Calculated properties

DFT (PBE) gives a (10-10)-oriented surface of AlAg [P-3m1, no. 164] (slab thickness = 5.1 Å) a surface energy γ of 0.65 J m⁻².
When Fe (bcc, Im-3m) is measured, the mean surface energy is 2.1 J/m². EAM (force field) predicts that a (0001)-oriented surface of hcp iron [P6₃/mmc, no. 194] (slab thickness = 3.8 Å) has a surface energy γ of 2.27 J m⁻².
r2SCAN meta-GGA predicts that a (001)-oriented surface of NbTa₂Si₆ [C222, no. 21] (slab thickness = 6.6 Å) (remark: doubtful: it includes the strain energy of another functional's geometry) has a surface energy γ of 2.53 J m⁻².
DFT (PBE) predicts that a (110)-oriented surface of HfTiCN [P4/mmm, no. 123] (slab thickness = 4.5 Å) (remark: doubtful: it includes the strain energy of another functional's geometry) has a surface energy γ of 1.45 J m⁻².
DFT-LDA gives a (110)-oriented surface of gallium antimonide (slab thickness = 4.3 Å) a surface energy γ of 0.55 J m⁻².
MACE-MPA-0 (machine-learned potential) predicts that a (0001)-oriented surface of C40 vanadium disilicide (slab thickness = 6.3 Å) has a surface energy γ of 1.87 J m⁻².
MACE-MPA-0 (machine-learned potential) predicts that a (010)-oriented surface of baddeleyite-type hafnia (slab thickness = 5.2 Å) has a surface energy γ of 2.36 J m⁻².
MACE-MPA-0 (machine-learned potential) gives the (010) surface of HfMoAs4 [Cm] (5.0 Å film) a surface energy γ of 1.25 J m⁻².
revPBE predicts that a (010)-oriented surface of Pt₂SSe₃ [Cm, no. 8] (slab thickness = 7.4 Å) (remark: doubtful: it includes the strain energy of another functional's geometry) has a surface energy γ of 0.87 J m⁻².
MACE-MPA-0 (machine-learned potential) gives the (100) surface of TiW4 [C2/m] (19.2 Å film) a surface energy γ of 3.67 J m⁻².
PET-MAD-S 1.6 (machine-learned potential) predicts that a (11-20)-oriented surface of ZnHgTe₂ [P3m1, no. 156] (slab thickness = 4.4 Å) has a surface energy γ of 0.19 J m⁻².
PBEsol+D3 gives a (001)-oriented surface of lithium aluminum oxide [P4₁2₁2, no. 92] (slab thickness = 11.0 Å) (remark: doubtful: it includes the strain energy of another functional's geometry) a surface energy γ of 2.12 J m⁻².
r2SCAN+rVV10 gives a (010)-oriented surface of InScYN₃ [Imm2, no. 44] (slab thickness = 9.4 Å) (remark: doubtful: it includes the strain energy of another functional's geometry) a surface energy γ of 1.28 J m⁻².
WC predicts that a (111)-oriented surface of Sn₂Au [Fm-3m, no. 225] (slab thickness = 11.6 Å) (remark: doubtful: it includes the strain energy of another functional's geometry) has a surface energy γ of 0.47 J m⁻².
DFT (PBEsol) predicts that the (100) surface of Co6Pd [C2/m] (7.8 Å film) has a surface energy γ of 2.96 J m⁻².
optB88-vdW gives a (11-20)-oriented surface of cadmium tin arsenide [R-3m, no. 166] (slab thickness = 6.0 Å) (remark: doubtful: it includes the strain energy of another functional's geometry) a surface energy γ of 0.68 J m⁻².
rev-vdW-DF2 gives a (100)-oriented surface of tetragonal STO (slab thickness = 8.2 Å) (remark: doubtful: it includes the strain energy of another functional's geometry) a surface energy γ of 1.34 J m⁻².
DFT (PBEsol) predicts that a (100)-oriented surface of NiZrSi₂ [Pmn2₁, no. 31] (slab thickness = 7.7 Å) (remark: doubtful: it includes the strain energy of another functional's geometry) has a surface energy γ of 1.62 J m⁻².
DFT (PBEsol) predicts that a (010)-oriented surface of Ti₂SiGe [P-6m2, no. 187] (slab thickness = 3.5 Å) has a surface energy γ of 1.60 J m⁻².
DFT (PBE) gives a (11-20)-oriented surface of silicon dicarbide [P-3m1, no. 164] (slab thickness = 8.7 Å) (remark: doubtful: it includes the strain energy of another functional's geometry) a surface energy γ of 1.91 J m⁻².
DFT (PBEsol) predicts that a (110)-oriented surface of VTiGe₄ [F222, no. 22] (slab thickness = 6.4 Å) has a surface energy γ of 1.46 J m⁻².
r2SCAN meta-GGA predicts that the (010) surface of orthorhombic CaCl2 [Pnnm] (9.7 Å film) has a surface energy γ of 0.32 J m⁻².
MACE-MPA-0+D3(BJ) (machine-learned potential) gives the (100) surface of RuAl2 [I4/mmm] (6.3 Å film) a surface energy γ of 2.68 J m⁻².
PBE+rVV10L gives the (10-10) surface of TaMoN2 [P-3m1] (5.0 Å film) (remark: doubtful: it includes the strain energy of another functional's geometry) a surface energy γ of 2.23 J m⁻².